We ran r²SCAN on VMnCoSi (space group F4̄3m, cubic) (remark: doubtful) and found that its a-axis lattice constant is 5.624 angstrom. We ran r²SCAN on the (100) surface of MgCd2O3 (space group Cmc21) (10.5 Å film) and found that its CBM depth below vacuum is 4.47 eV.